Calculated properties

formula  space group  case  method  result  measured
Co7Cu  Fm-3m, No. 225  -  r2SCAN+rVV10  volume 10.8 Å³ per atom  -
R-Nb2O5  C2/m, No. 12  -  PBEsol  static dielectric constant 24.6  Nb2O5 (amorphous): static permittivity 41.4 (ac value)
CaNiSi2  P63/mmc  -  r2SCAN  lattice constant a 3.857 Å; lattice constant c 10.69 Å; density 3.736 g/cm³; mean distance to the nearest neighbour 2.492 Å  -
Sc2SbAsO6  R3m, No. 160  -  MACE-MPA-0 (machine-learned potential)  elastic constant C44 22.80 GPa; Poisson's ratio (Hill average) 0.320; longitudinal speed of sound in a polycrystal 5.571 km/s; transverse speed of sound in a polycrystal 2.864 km/s; elastic Debye temperature 384.6 K  -
ZrGeO4  Cmmm, No. 65  -  HSE06  longest distance from O to its first shell of neighbours 2.116 Å  -
Cd4Zn3S5Te2  R3m, No. 160  pressurized to 1.5 GPa  HSE06  volume 24.9 Å³ per atom  -
Cd2Hg2ZnSe5  Cm, No. 8  -  revPBE0  theoretical smallest direct gap 1.476 eV  -
Al3GaP2As2  Amm2, No. 38  uniaxial strain ε = +1.6% along [100]  r2SCAN-L  energy relative to the unstrained cell 3.058 meV/atom; uniaxial stress, positive in tension 1.820 GPa  -